Computed values

| formula | case | functional | remark | Bader charge averaged over the cations in cation plane 1 [e] | Bader charge averaged over the cations in cation plane 2 [e] | Bader charge averaged over the cations in cation plane 3 [e] | Bader charge averaged over the cations in cation plane 4 [e] | Bader charge averaged over the cations in cation plane 5 [e] | Bader charge averaged over the cations in cation plane 6 [e] |
|---|---|---|---|---|---|---|---|---|---|
| shorted ferroelectric capacitor whose IrO2(110) electrodes meet the P4mm PbTiO3(001) film with their O planes | 11 cation planes thick, ending in PbO, rutile IrO2 strained to fit the film, single domain, planes counted from the interface that the polarization points away from | r²SCAN+rVV10 | not checked against measurements; an electrode reconstructed; an interface reacted | 1.55 | 2.24 | 1.42 | 2.28 | 1.43 | 2.28 |
| short-circuited Rh/o-Hf0.5Zr0.5O2/Rh heterostructure (polar Pca2_1 phase, all layers (111)-oriented) | 6 cation planes thick, ordered alloy, fcc Rh strained to fit the film, abrupt single-domain model, polarization counted from cubic fluorite, with 1/2 O removed and 1/2 N added for each outermost cation at its top interface, polarized away from the top interface, planes counted from the interface that the polarization points away from | r²SCAN+rVV10 | not checked against measurements | 2.56 | 2.67 | 2.67 | 2.67 | 2.67 | 2.54 |
| shorted capacitor with a tetragonal BaTiO3 (001) ferroelectric layer (P4mm) on SrRuO3(001) with SrO termination and under Ag(001) | film 17 cation planes thick, TiO2-terminated, cubic perovskite SrRuO3 and fcc Ag both strained to fit the film, abrupt interfaces and a single domain, polarized downward, planes counted in the direction of P | r²SCAN+rVV10 | not checked against measurements | 2.22 | 1.57 | 2.28 | 1.56 | 2.29 | 1.56 |